| compound | symmetry | method | remark | result |
|---|---|---|---|---|
| AgSr2Ba8 | C2/m, monoclinic | DFT-r2SCAN | - | C46 -0.4 GPa |
| CsFeBP2O9H | P21/c, monoclinic | r²SCAN+U | - | C11 92.9 GPa; C12 24.5 GPa; C13 41.7 GPa; C22 63.4 GPa; C23 35.6 GPa; C33 130 GPa |
| Tl3B3S10 | P-1 | DFT-r2SCAN | - | C45 4.6 GPa; C46 -5.9 GPa; C56 -3.4 GPa |
| Al2Ir2MnTi2Mg | P-4m2, tetragonal | DFT-r2SCAN | - | C11 301 GPa; C12 48.2 GPa; C13 137 GPa; C33 215 GPa; C44 123 GPa; C66 29.1 GPa |
| WGdN3 | P21/m, monoclinic | DFT-r2SCAN | - | C44 84.6 GPa; C55 42.0 GPa; C66 67.2 GPa; C15 17.9 GPa; C25 -2.0 GPa; C35 -5.9 GPa |
| LaGeS3 | P21/c, monoclinic | DFT-r2SCAN | - | C11 63.3 GPa; C12 36.0 GPa; C13 31.1 GPa; C22 80.1 GPa; C23 42.7 GPa; C33 71.0 GPa |
| Al2SrBa | Cmcm, orthorhombic | r²SCAN+rVV10 | elastically unstable | C11 67.1 GPa; C12 6.8 GPa; C13 10.2 GPa; C22 33.9 GPa; C23 2.1 GPa; C33 67.7 GPa |
| C7H15NO3 | P21, monoclinic | r²SCAN+rVV10 | - | C46 2.6 GPa |
| PdCu5Au2 | I4/mmm | DFT-r2SCAN | - | C11 259 GPa; C12 99.6 GPa; C13 146 GPa; C33 197 GPa; C44 78.9 GPa; C66 41.1 GPa |
| CaNa6Cl8 | Fm-3m, cubic | DFT-r2SCAN | - | C11 45.7 GPa; C12 10.4 GPa; C44 12.1 GPa |
| AgPdTiZr | P4mm, tetragonal | DFT-r2SCAN | - | C11 171 GPa; C12 103 GPa; C13 99.2 GPa; C33 177 GPa; C44 82.5 GPa; C66 77.5 GPa |
| Zr5Pb3As | P63/mcm | DFT-r2SCAN | - | C11 213 GPa; C12 74.0 GPa; C13 61.5 GPa; C33 169 GPa; C44 65.2 GPa |
| WCrZn2O6 | P21/c, monoclinic | r²SCAN+U | - | C44 73.5 GPa; C55 91.1 GPa; C66 117 GPa; C15 4.3 GPa; C25 -4.7 GPa; C35 -1.0 GPa |
| Y4Co4Ga | C2/m | DFT-r2SCAN | - | C44 25.3 GPa; C55 29.4 GPa; C66 33.6 GPa; C15 3.7 GPa; C25 -5.5 GPa; C35 -1.5 GPa |
| C3H5LiO4 | P21/c, monoclinic | r²SCAN+rVV10 | - | C46 2.9 GPa |
| C7H7NO5U | P-1, triclinic | r²SCAN+rVV10 | - | C24 3.5 GPa; C25 0.8 GPa; C26 -0.3 GPa; C34 1.0 GPa; C35 -3.0 GPa; C36 1.2 GPa |
| Cr4OF11 | C2, monoclinic | r²SCAN+U | - | C44 77.9 GPa; C55 83.8 GPa; C66 55.2 GPa; C15 -25.9 GPa; C25 45.4 GPa; C35 0.6 GPa |
| K2CrCl5·H2O | Pnma, orthorhombic | r²SCAN+U | - | C44 12.7 GPa; C55 10.5 GPa; C66 11.6 GPa |
| ZnNdCsTe3 | Cmcm, orthorhombic | r²SCAN+rVV10 | - | C44 4.6 GPa; C55 16.9 GPa; C66 15.7 GPa |
| VCa2O3 | Immm, orthorhombic | r²SCAN+U | - | C44 73.4 GPa; C55 115 GPa; C66 76.2 GPa |
| C9H10Br2O | P-1 | r²SCAN+rVV10 | - | C44 6.1 GPa; C55 4.8 GPa; C66 5.6 GPa; C14 -1.1 GPa; C15 -0.6 GPa; C16 0.3 GPa |
| Ga2FeSe4 | P-42m, tetragonal | DFT-r2SCAN | - | C11 69.4 GPa; C12 44.5 GPa; C13 32.5 GPa; C33 68.8 GPa; C44 34.3 GPa; C66 44.1 GPa |
| V5Sb | Cmmm, orthorhombic | DFT-r2SCAN | - | C44 89.4 GPa; C55 89.6 GPa; C66 56.2 GPa |
| Nb2TaMg2O8 | P-1, triclinic | DFT-r2SCAN | - | C24 -12.5 GPa; C25 -9.5 GPa; C26 15.3 GPa; C34 -11.7 GPa; C35 -10.1 GPa; C36 18.2 GPa |